Computed values

1. rearranged form of amorphous HfO2 with F, then modified (added HF: 0.8 per nm²), recoil ejection of H from the surface, single recoil event of 7.959 eV, H knocked outward at 0° to the surface normal, starting 2.64 Å below the highest atom, 1 H-O bond to the substrate, 1.19 nm² supercell at 0 K: r2SCAN molecular dynamics (remark: a learned potential made the glass) magnetisation integrated within the H's atomic spheres at t = 1.39 fs 0.00 μB, magnetisation integrated within the H's atomic spheres at t = 2.85 fs 0.00 μB, magnetisation integrated within the H's atomic spheres at t = 4.53 fs 0.00 μB, magnetisation integrated within the H's atomic spheres at t = 6.55 fs 0.22 μB, magnetisation integrated within the H's atomic spheres at t = 9.23 fs 0.24 μB, magnetisation integrated within the H's atomic spheres at t = 12.5 fs 0.20 μB